{"formula": "MoCrIr6", "sg": "P-6m2, No. 187", "xc": "r2SCAN + SOC", "anisotropy constant K [MJ/m³]": -4.77, "magnetic anisotropy energy (MAE) [meV per magnetic atom]": -3.4, "spin magnetization [T]": 0.15}
{"formula": "Ba8Sn2Sb", "sg": "C2/m, No. 12", "xc": "r2SCAN", "theoretical electronic band gap [eV]": 0.00}
{"formula": "MnFeV4O12", "sg": "C2, No. 5", "xc": "HSE06", "theoretical electronic band gap [eV]": 1.82}
{"formula": "CoSi2", "sg": "Cmce, No. 64", "xc": "r2SCAN", "shear modulus [GPa]": 119, "E-modulus [GPa]": 297, "Poisson coefficient": 0.25, "density [g/cm^3]": 5.21, "hydrostatic bulk modulus [GPa]": 198, "Ranganathan–Ostoja-Starzewski anisotropy index": 0.07, "expt.": "CoSi2 (Fm-3m): Young's modulus 160 GPa, bulk modulus 158 GPa (298 K, 660 Å film on Si(100), from fitted C11 and C12, Brillouin scattering); CoSi2 (cubic, Fm-3m): density 4.9 g/cm³ (298 K)"}
{"formula": "CoRh5Al6", "sg": "Immm", "xc": "r2SCAN", "theoretical electronic band gap [eV]": 0.00}
{"formula": "Nd3Ga5O12", "sg": "Ia-3d, No. 230", "xc": "r2SCAN", "energy spacing of the two uppermost valence bands [eV]": 0.00}
{"formula": "Pd2TiSn", "sg": "P4/mmm, No. 123", "xc": "r2SCAN", "dNN(Pd–Pd) [Å]": 2.68, "minimum Pd–Ti interatomic distance [Å]": 2.73, "minimum Pd–Sn interatomic distance [Å]": 2.90}
{"formula": "SrPd7Bi2P2", "sg": "C2/m, No. 12", "xc": "r2SCAN", "number of 4d electrons per palladium atom in filled states": 9.3, "band center ε_4d − EF of occupied Pd states [eV]": -3.15, "number of 6s electrons per bismuth atom in filled states": 1.8, "band center ε_6s − EF of occupied Bi states [eV]": -11.02, "number of 6p electrons per bismuth atom in filled states": 3.1, "band center ε_6p − EF of occupied Bi states [eV]": -3.45}